Computed values

Compound & Case & Functional & Mean Hf–O bond distance [angstrom] & Mean Hf–N bond distance [angstrom] & Shortest O···H contact between neighbouring molecules [angstrom] & Shortest C···H contact between neighbouring molecules [angstrom] & Shortest intermolecular H···H distance [angstrom] \\
\hline
solid Hf(C7H14NO)4 (C7H14NO has SMILES CC(C)N=C([O-])C(C)C) & molecular solid, P$\bar{1}$, 4 f.u. per primitive cell, assumed isostructural with the zirconium analogue & rev-vdW-DF2 & 2.201 & 2.276 & 2.25 & 2.67 & 2.13 \\